zinc indium gallium oxide (Zn2InGaO5) (P63/mmc) / r²SCAN / calculated density 6.22 g/cm3 / signed distance to the hull of all other phases (positive above) 16 meV per atom / cohesive energy per atom 4.31 eV atom⁻¹
scandium tantalum lead boride (Sc3Ta2Pb2B8) (R-3m) / r²SCAN / calculated density 8.78 g/cm3 / signed distance to the hull of all other phases (positive above) 80 meV per atom / cohesive energy per atom 6.29 eV atom⁻¹ / electronic density of states at the Fermi level N(EF) 0.18 per eV per atom